First-principles data

Crystal & Space group & Case & Theory & Calculated bandgap energy [eV] & measured \\
\hline
monoclinic cobalt diantimonide & - & -0.5% uniaxial deformation along [100] & DFT-PBE & 0.00 & unstrained CoSb2 (P21/c): band gap = 0.17 eV (thermal gap) \\
SnSiC$_{2}$ & R3m & - & GW (G₀W₀@PBE) & 1.58 & - \\